We ran r2SCAN meta-GGA on an O atom (bonded to 1 Ga and 3 Zn; 3.10 Å from the defect) at an O vacancy (charge 0; the missing O was bonded to 2 In, 1 Ga and 1 Zn; nearest metals Ga at 1.4 Å, In at 2.0 Å, Zn at 2.5 Å, In at 2.7 Å and Zn at 3.2 Å) in InGaZnO₄ (amorphous) (remark: such values missed their lab check; a learned potential made the glass) and found that its quadrupole coupling C_Q of ¹⁷O is -4.04 MHz and its field-gradient asymmetry η is 0.18.